Calculated properties

| compound | system | theory | remark | e²qQ/h of ²⁷Al [MHz] |
|---|---|---|---|---|
| 2H-AlN | complex formed by Ge substituting for Al and a missing Al atom, charge +1, spin 3/2, about Cs symmetry, nucleus: Al with 4 N at 1.87 to 1.88 Å, 1.88 Å from the atom with the most spin, mean of 2 alike | r2SCAN on HSE06 geometries | the sign means little, as η is near 1 | -2.68 |
| sapphire (Al2O3) | Mn substituting for Al, charge +1, spin 3/2, about C3 symmetry, nucleus: Al with 6 O at 1.85 to 1.97 Å, 3.49 Å from the atom with the most spin, mean of 3 alike | PBEsol on HSE06 geometries | the sign means little, as η is near 1 | 2.20 |